optB88-vdW//rev-vdW-DF2 predicts that the reaction CH3CH2OH* → CH3CH2O* + H* on Ir(111) precovered with 2.5 Me-amd per nm² (1.61 nm² cell, Me-amd: N,N'-dimethylacetamidinate) (remark: the same calculation in rev-vdW-DF2 missed its lab check on clean surfaces' barriers) has an activation energy from the adsorbed reactant of 0.74 eV and an activation barrier for the back reaction starting from separately adsorbed products of 0.55 eV.